With r2SCAN, we obtain for Si: the Si(001) surface with 1 C, 1 O and 2 H added, and 1 Si removed, structure 50f672 an energy from the start of -5.05 eV.